Computed values

Compound	Symmetry	Case	Functional	Remark	Result
SrO	P63/mmc	(10-11) surface, 14.9 Å film	r2SCAN+SOC	-	ionization potential (IP) 4.6 eV
BaO6Cl2	Fdd2	N substituting for O (site 2 of 3), 1 in 24	SevenNet-0 (machine-learned potential)	-	ΔE_sub 3.8 eV
rocksaline WMgN₂	-	-	DFT (PBEsol)	-	average volume per atom 10 Å^3/atom
PtNi₅Co₁₀	Immm	-	MACE-MPA-0 (machine-learned potential)	-	E_f 0.0 eV per atom
Ga₂Pt₂Ca(100) slab	P4/nmm	4.1 Å thin film	r2SCAN meta-GGA	doubtful	average DOS within approximately ±0.2 eV of the Fermi level 0.275 states/eV per atom
CsAlSe2	Ama2	-	DFT (PBEsol)	doubtful	direction-averaged hole mass m_h (harmonic mean) 1.833 m_0
In₄TlI₅(100) slab	Immm	9.6 Å thin film	DFT (PBEsol)	-	calculated direct band gap 1.745 eV
2H-GaCuO₂	-	neutral gallium antisite on the copper site, 32-atom supercell, referenced to the pure elements	DFT-LDA	doubtful: it includes the strain energy of another functional's geometry	energy of formation -0.1 eV
Ni₅Pd(101̄0) slab	P3̄m1	8.8 Å thin film	DFT-LDA	-	average DOS within approximately ±0.2 eV of the Fermi level 1.784 states/eV per atom; DOS spin polarization near E_F -74.98 %; maximum local spin moment 0.796 Bohr magnetons
Sn₅Ge₄Si	Cm	neutral silicon antisite on the tin site (site 4 of 5), 30-atom supercell, referenced to the pure elements	MS1	doubtful: it includes the strain energy of another functional's geometry	energy of formation 0.4 eV
AlIn₂PAs₂	P1	neutral vacancy on the indium sublattice (site 4 of 4), 24 atoms/cell	HSE06 hybrid DFT	-	calculated largest E_g near the Fermi energy 1.248 eV; calculated energy gap between occupied and unoccupied states 0.000 eV
HfZr2Ni4Bi4	Fmm2	-	r2SCAN meta-GGA	-	lattice constant a 8.760 angstrom; b-axis lattice constant 8.760 angstrom; lattice constant c 12.22 angstrom